With DFT-PBEsol, we obtain for the point defect Pt_i in cubic PtAl2 (platinum dialuminide) (space group Fm-3m, #225) (remark: the same calculation in r2SCAN missed its lab check on diffusion in compounds) a migration barrier of 2.51 eV and an activation energy of diffusion, formation plus migration (stoichiometric crystal at 300 °C) of 2.87 eV.
Calculations on the point defect As_Al in α-alumina (space group R-3c, #167) (charge -3, spin 1/2, about C1 symmetry, nucleus: O with 4 Al at 1.83 to 2.00 Å, 2.89 Å from the atom with the most spin) with PBEsol on HSE06 geometries (remark: this charge is never the stable one) yield an isotropic ¹⁷O hyperfine coupling a of -69.9 MHz, an axial ¹⁷O hyperfine coupling b (A∥ = a + 2b) of -5.98 MHz, a quadrupole coupling eQVzz/h of ¹⁷O of 2.05 MHz and a net spin on the atom (in its Voronoi cell) of 0.066 electrons.
Calculations on gaseous ZnEtCl⁺ (doublet, cation of: chloro(ethyl)zinc) with ωB97X-D3(BJ) yield a Zn-C distance (center to ligand) of 2.133 Å, a Zn-Cl distance of 2.056 Å and a C-Zn-Cl angle of 178 degrees.
Calculations on the gas-phase reaction WHF4 → WF3 + HF with transition-state theory on CCSD(T)//PBE0-D3(BJ) (remark: not checked against measurements; the products need a change of spin) yield a log10 of the high-pressure rate constant in s⁻¹ (200 °C) of -7.7, a log10 of the high-pressure rate constant in s⁻¹ (300 °C) of -4.0 and a log10 of the high-pressure rate constant in s⁻¹ (400 °C) of -1.4.
With r²SCAN-D4//ωB97X-D3(BJ), we obtain for the electron-induced loss of a singly charged chlorine cation from gas-phase WCl5(OH2) leaving neutral WCl4(OH2) and 2 free electrons (remark: not checked against measurements) a thermochemical threshold energy at 0 K of 15.92 eV.
Calculations on an orthorhombic (Pca2_1) ZrO2(111) ferroelectric capacitor with Ti(0001) electrodes at zero bias (6 cation planes thick, hcp Ti strained to fit the film, single domain, polarization counted from cubic fluorite) with PBEsol on r²SCAN+rVV10 geometries (remark: the same calculation in HSE06 missed its lab check; the electrode is strained by up to 7.4%; an electrode reconstructed; an interface reacted) yield an electron barrier (interface that the polarization points away from) of 0.75 eV, an electron barrier (interface that the polarization points toward) of 0.83 eV, a hole barrier (interface that the polarization points away from) of 3.05 eV and a hole barrier (interface that the polarization points toward) of 2.98 eV.
Calculations on the Se(SiH3)⁺ + SiH3 + 2e⁻ channel in electron ionization of gas-phase Se(SiH3)2 with PBE0-D3(BJ)//ωB97X-D3(BJ) (remark: not checked against measurements) yield a thermochemical threshold energy at 0 K of 12.29 eV.
With DFT (LDA), we obtain for wurtzite AlN with Sr on 8.33% of the cation sites and Si on 8.33% of the cation sites (stress-free, one quasi-random Al40Sr4Si4N48 cell) (remark: the same calculation in r2SCAN+rVV10 missed its lab check) an electromechanical coupling kt² of 5.8 %.
With harmonic transition-state theory on optB88-vdW//rev-vdW-DF2, we obtain for the reaction Mo((CH3)3CN)2(N(CH3)2)2* → Mo(CH3C(CH2)(CH3)N)((CH3)3CN)(N(CH3)2)2* + H* on Mo(110) precovered with 9.1 NH per nm² (supercell area of 1.75 nm²) (remark: the same calculation in rev-vdW-DF2 missed its lab check on clean surfaces' barriers; the layer rearranges into a higher form than its reference, and a lower one may exist; getting through the layer probably has a higher barrier; may be too fast, as any rise to the separated fragments isn't counted) a log10 of the reaction probability per collision from the gas (300 °C, if the layer doesn't block it) of -7.2.
Calculations on aqueous-phase scission of the silicon–oxygen bond in Si(OH)F2-OSiH3 (a molecular model for SiO2) by the OH⁻ ion (3 extra explicit H2O, [etchant] = 1 M, associative alternative to the lowest pathway found) with DLPNO-CCSD(T)/CBS//B3LYP-D4 plus ωB97M-V/SMD solvation (remark: this method missed its lab check) yield a Gibbs energy barrier at 25 °C (largest rise from the reactants or any minimum reached first) of 67.9 kJ/mol.
Calculations on gaseous CoF4⁺ (septet, cation of: cobalt tetrafluoride) with ωB97X-D3(BJ) (remark: a ground state's spin is unsure) yield a shortest Co-F distance (center to ligand) of 1.681 Å, a longest Co-F distance (center to ligand) of 2.120 Å, a smallest F-Co-F angle of 93 degrees and a largest F-Co-F angle of 118 degrees.
Calculations on the point defect In_Mg in B1 magnesium oxide (N_defect = 1e20 cm^-3, charge state +1, free-carrier scattering omitted) with HSE06 (partly with r²SCAN force constants) + T-matrix and Boltzmann transport (remark: the same calculation in r2SCAN missed its lab check on dopants that give free carriers; the defect's scattering is probably a little low) yield a lattice thermal conductivity at 300 K (with only the defect's force-constant change) of 50.5 W/(m K).
With scalar-relativistic LDA, we obtain for a two-atom system of uncharged Ni and W in free space (lowest-lying state found, measured from the free-atom dissociation limit) (remark: not checked against measurements) an interaction energy (0.8 Å apart) of 393.8 eV and an interaction energy (0.9 Å apart) of 225.9 eV.
With ωB97M-V without VV10//ωB97X-D3(BJ), we obtain for gaseous SbH2(SMe) (name: dihydrido(methanethiolato)antimony) (remark: not checked against measurements) a mean static electronic polarizability of 11.8 Å³.
Calculations on Ta (space group Im-3m) (under a constant hydrostatic pressure of 8 GPa, in shear on (112) along [-1-11], other stresses relaxed, stress and strain counted from the hydrostatic state) with DFT-r2SCAN (remark: past the first instability in r2SCAN) yield a shortest Ta-Ta distance (among the unstrained crystal's neighbours, at the highest stress) of 2.72 Å and a longest Ta-Ta distance (among the unstrained crystal's neighbours, at the highest stress) of 3.59 Å.
With B3LYP-D4/C-PCM with no outer waters, we obtain for aqueous [Co(C4H4O4)(H2O)5] (octahedral, quartet, ligand bound by 1 carboxyl O; ligand, in any protonation state: succinate) a highest harmonic wavenumber of 3828 cm-1.
Calculations on the surface reaction Ta(CH3)3Cl2* + H* → Ta(CH3)2Cl2* + CH4* on the Si-terminated TaSi2(10-12) surface with harmonic transition-state theory on optB88-vdW//rev-vdW-DF2 (remark: the same calculation in rev-vdW-DF2 missed its lab check on barriers; the surface itself rearranges) yield a log10 of the backward rate constant in s⁻¹ (300 °C, per site at unit coverages) of -3.5.
With ωB97M-V/SMD//B3LYP-D4, we obtain for the aqueous cleavage of the Si-N bond of Si(SiH3)(NH2)2-NHSiH3 (a cluster model of silicon-rich nitride) by acid hydrolysis with H3O⁺ (3 further explicit waters, etchant at 1 mol/L, associative path) (remark: this method missed its lab check; no saddle was found, so a constrained structure stands in for it) an electronic energy of the fourth transition state relative to the separated reactants (Si-N breaks) of -101.6 kJ/mol.
Calculations on the reaction Hf(NMe2)4 → C8H23HfN4* + H* (by C-H scission; Hf(NMe2)4 = tetrakis(dimethylamido)hafnium) at a full inhibitor layer of HCOOH (bound by HCOOH → CHO2* + ½ H2; 7.6 per nm²), less one molecule per cell, on clean Ru(0001) (surface cell area 1.57 nm²) with r²SCAN+rVV10 (remark: the inhibitors move aside, over an unknown barrier) yield a Bader charge of the reacting C atom at the transition state of 0.60 e and a Bader charge of the reacting H atom at the transition state of -0.13 e.
Calculations on the reaction [C2H3O2]* + MoCl5 → Cl* + [C2H3O2]MoCl4* at a full inhibitor layer of acetic acid (bound by AcOH + OH* → C2H3O2* + H2O; 5.7 per nm²) on Co native oxide surface model: wurtzite CoO(0001), 5.7 OH/nm², all bridging (cell footprint 1.40 nm², gas pressure set to 10 Pa) with transition-state theory on rev-vdW-DF2//r²SCAN+rVV10 (remark: not checked against measurements; from a constrained structure, not a true saddle; its electronic state is in doubt; the adsorbed precursor is ionized, so this holds only at about one per cell; this method nearly closes the oxide's gap; with estimated vibrations) yield a Arrhenius activation energy of the reaction from the adsorbed state (400 °C) of 1.09 eV, a log10 of the rate constant of the reaction from the adsorbed state in s⁻¹ (400 °C) of 4.1 and a log10 of the forward rate per site in s⁻¹, ignoring the reverse reaction (400 °C) of -2.5.
Calculations on an O atom (bonded to 1 In and 2 Ga; to 2 Ga without the defect; 2.56 Å from the defect) at interstitial H (charge -1; as H on metal; nearest metals In at 1.7 Å, Zn at 2.8 Å, In at 3.1 Å, Ga at 3.2 Å and Ga at 3.2 Å) in amorphous multicomponent oxide with In, Ga and Zn cations in a mole ratio of 3:2:1 with HSE06 on r²SCAN geometries (remark: such values missed their lab check; a learned potential made the glass; usually not the lowest form at this charge) yield a quadrupole coupling C_Q of ¹⁷O of 5.68 MHz.
Calculations on the aqueous Al(OH)F(H2O)-OAl(OH)2(H2O) + H3PO4 reaction (Al–O cleavage, Al2O3 cluster model) (3 additional explicit H₂O, etchant at 1 mol L⁻¹, path starting with binding of the new group at the metal center) with LC-ωPBE-D3(BJ)/SMD//B3LYP-D4 (remark: this method missed its lab check; the metal has fewer neighbors than in many solids, so may react far more easily than its film; the metal may hold too few waters; ωB97M-V's barriers on metals are below measured ones; forms with a further bridge, which can be much lower, were left out) yield a Gibbs energy barrier at 25 °C (largest rise from the reactants or any minimum reached first) of 45.0 kJ/mol and a log10 of the Eyring rate per bond in s⁻¹ (25 °C, 1 mol/L of etchant) of 4.9.
With r²SCAN+rVV10//rev-vdW-DF2, we obtain for Mo(NH2)Br3_ads → MoBr3_ads + NH2_ads on Mo2N(001) (β phase, Mo/N surface termination) (remark: the same calculation in rev-vdW-DF2 missed its lab check; may include the slab's own magnetism; a reactant or product has no intact minimum; further bonds break past the saddle) an activation barrier from the adsorbed reactant of 1.33 eV.
With DD-PBE0 on r²SCAN geometries, we obtain for an added In atom in organosilicate glass (SiCOH), methyl-to-silicon ratio 2:3 (in charge state +1, E_F = (E_VBM + E_CBM)/2, averaged over the most favourable site per cell) (remark: not checked against measurements; the glass is a bond-switching model) a solution energy (against a free In atom) of -1.86 eV.
With rev-vdW-DF2//r²SCAN+rVV10, we obtain for the reaction O-[C4H12NSi]* + RuCp2 → O-Ru(C5H5)* + [C4H12NSi]C5H5 (RuCp2 = bis(cyclopentadienyl)ruthenium) at a full inhibitor layer of bis(dimethylamino)dimethylsilane (bound by SiMe2(NMe2)2 + H* → SiC4H12N* + C2H7N; 0.7 per nm²) on methylated amorphous SiO2 with 2.8 Si-CH3/nm² and 1.4 OH/nm² (model of SiOCH) (surface cell area 1.45 nm²) (remark: not checked against measurements; one patch of a glass that a learned potential made; the slab may have a lower form) a reaction energy (from the separated reactants to the adsorbed products) of 2.36 eV and a reaction energy (from the separated reactants to the separated products) of 3.47 eV.
Calculations on anatase-phase TiO2 with 2 Zn substituted for Ti and 2 O atoms removed in a cell of 8 formula units (most stable of the configurations tested, unstressed, P21 space group) with r²SCAN+rVV10 (remark: not checked against measurements; the anatase cell is probably only metastable; the anatase cell is partly reconstructed) yield a mean bond length of Ti of 1.877 Å, a shortest bond of Ti of 1.783 Å, an effective coordination number of Ti of 4.6, a largest displacement of Ti from its ideal site of 0.93 Å, a mean bond length of Zn of 2.005 Å and a shortest bond of Zn of 1.911 Å.
With r²SCAN + T-matrix and Boltzmann transport, we obtain for the point defect As_Si in β-silicon nitride (space group P6_3/m, #176) (+1 charge state, 1 × 10²⁰ defects per cm³, excluding scattering by free carriers, isotropic average) (remark: this method missed its lab check on dopants that give free carriers; the defect's scattering is probably a little low; this method makes the pure crystal's conductivity far too high) a lattice thermal conductivity at 300 K (free paths limited by boundaries to 20 nm) of 19.6 W/(m K), a lattice thermal conductivity at 300 K (free paths limited by boundaries to 100 nm) of 40.4 W/(m K) and a lattice thermal conductivity at 300 K (free paths limited by boundaries to 1000 nm) of 74.6 W/(m K).
With rev-vdW-DF2, we obtain for CrO2Cl2 on the bare copper (111) surface (non-dissociative adsorption, θ = 1.14 nm⁻²) (remark: the same calculation in r2SCAN+rVV10 missed its lab check) an adsorption energy (negative if bound) of -1.88 eV.
With DFT-r2SCAN, we obtain for F on P's site in zinc-blende AlP (space group F-43m) a unpaired electrons (charge +2) of 0.0, a unpaired electrons (charge +1) of 1, a unpaired electrons (charge 0) of 0.0 and a local moment on the F atom (charge +1, in its PAW sphere) of 0.02 μB.
With r²SCAN+rVV10, we obtain for the (10-10)-oriented 180° domain wall in InN with the wurtzite structure (zigzag 180° wall with IDB* atomic structure, +4% biaxial strain ⊥ P_s) (remark: not checked against measurements; one structure has almost no gap; small changes of the gap are unreliable) a theoretical band gap (of a single domain, on the supercell's k-mesh) of 0.13 eV, a theoretical band gap (with the walls, on the supercell's k-mesh) of 0.05 eV, a valence band edge relative to a single domain's of 0.05 eV and a conduction band edge relative to a single domain's of -0.03 eV.
Calculations on the gas-phase ion-pair formation e⁻ + MoO2Cl2(py) → MoO2Cl2⁻ + pyridine⁺ + e⁻ (py: pyridine) with B2GP-PLYP-D3(BJ)//ωB97X-D3(BJ) (remark: not checked against measurements) yield a thermochemical threshold energy at 0 K of 7.63 eV.
Calculations on F_O–V_Ge in α-quartz germanium dioxide (space group P3_121, #152) (energetically preferred configuration in each charge state) with DFT-r2SCAN (remark: not checked against measurements) yield a relaxation volume (charge -1, Fermi level at the valence band top) of -15.5 Å³, a relaxation volume (charge -1, Fermi level at the conduction band bottom) of -22.1 Å³, a slope of the formation energy with tensile biaxial strain in the (001) plane (charge -1, Fermi level at the valence band top) of 97 meV/%, a slope of the formation energy with tensile strain under uniaxial stress along [100] (charge -1, Fermi level at the valence band top, minimum over orientations) of -21 meV/% and a slope of the formation energy with tensile strain under uniaxial stress along [100] (charge -1, Fermi level at the valence band top, maximum over orientations) of 102 meV/%.